| Crystal | System | Theory | Remark | Result |
|---|---|---|---|---|
| interstitial O at the asymmetric 53° grain boundary (12 -10 -2 3)/(-4 -6 10 13) in hcp Ru | rank 118 among 161 sites, lowest MLIP energy first, solute density 0.77 nm⁻² | PBEsol + Landauer transport | the same calculation in r2SCAN missed its lab check on pure metals' clean boundaries | ΔRA relative to the clean boundary 0.057 fΩ m²; specific resistance 0.844 fΩ m²; mean electron reflection probability, (12 -10 -2 3)-grain side 53.7 %; mean electron reflection probability, (-4 -6 10 13)-grain side 60.6 %; specific Landauer conductance (per unit area) 0.6766 ×10¹⁵ S/m² |
| Sc substituting for Al at the Σ5 (210)[001] symmetric tilt grain boundary in L12 Al3Sc | 0.89 solute atoms per nm² | LAK + Landauer transport | the same calculation in r2SCAN missed its lab check on pure metals' clean boundaries; may not be converged | ΔRA relative to the clean boundary 0.26 fΩ m²; specific resistance 1.82 fΩ m²; average probability of electron reflection 51.1 %; specific Landauer conductance (per unit area) 0.2811 ×10¹⁵ S/m² |
| aluminum at the symmetric [-111] tilt boundary Σ13 (431) of bcc molybdenum | dopant on Mo site, 0.99 dopant atoms/nm² | LAK + Landauer transport | the same calculation in r2SCAN missed its lab check on pure metals' clean boundaries; may not be converged | ΔRA relative to the clean boundary 0.079 fΩ m²; specific resistance 0.942 fΩ m²; average probability of electron reflection 51.8 %; specific Landauer conductance (per unit area) 0.5497 ×10¹⁵ S/m² |
| H_i at the Σ9(221)[1-10] STGB in NiAl (CsCl type) | areal solute density 4.06 atoms/nm² | r²SCAN + Landauer transport | this method missed its lab check on pure metals' clean boundaries; a lower structure may exist; may not be converged | ΔRA relative to the clean boundary 0.020 fΩ m²; specific resistance 1.14 fΩ m²; average probability of electron reflection 54.7 %; specific Landauer conductance (per unit area) 0.4799 ×10¹⁵ S/m² |
| silicon incorporated on the ruthenium sublattice at the Σ5 (310) symmetric tilt grain boundary about [001] in CsCl-type RuAl | areal solute density 3.55 atoms/nm² | LAK + Landauer transport | the same calculation in r2SCAN missed its lab check on pure metals' clean boundaries; may not be converged | ΔRA relative to the clean boundary -0.070 fΩ m²; specific resistance 2.50 fΩ m²; average probability of electron reflection 76.5 %; specific Landauer conductance (per unit area) 0.3063 ×10¹⁵ S/m² |
| phosphorus at the Σ3 (111) coherent twin boundary with a [1-10] tilt axis in fcc iridium | dopant on Ir site, 5.21 dopant atoms/nm² | PBEsol + Landauer transport | the same calculation in r2SCAN missed its lab check on pure metals' clean boundaries; may not be converged | ΔRA relative to the clean boundary 0.467 fΩ m²; specific resistance 0.564 fΩ m²; average probability of electron reflection 51.9 %; specific Landauer conductance (per unit area) 0.9210 ×10¹⁵ S/m² |
| Si substituting for Al at the (211) twin boundary in θ-CuAl2 | areal solute density 1.36 atoms/nm² | LAK + Landauer transport | the same calculation in r2SCAN missed its lab check on pure metals' clean boundaries; may include another fault beside the boundary; may not be converged | ΔRA relative to the clean boundary 0.029 fΩ m²; specific resistance 0.977 fΩ m²; average probability of electron reflection 47.7 %; specific Landauer conductance (per unit area) 0.4879 ×10¹⁵ S/m² |
| Co in the Σ = 5 (210) symmetric tilt boundary of fcc Cu, tilt axis [001] | dopant on Cu site, 1.17 dopant atoms/nm² | r²SCAN + Landauer transport | this method missed its lab check on pure metals' clean boundaries; the solute hardly binds there; the solute's site lies off the boundary plane; the functionals differ widely on the added resistance; what a magnetic solute adds depends strongly on the functional; may not be converged | ΔRA relative to the clean boundary 0.019 fΩ m²; specific resistance 0.161 fΩ m²; average probability of electron reflection 15.7 %; specific Landauer conductance (per unit area) 0.9750 ×10¹⁵ S/m² |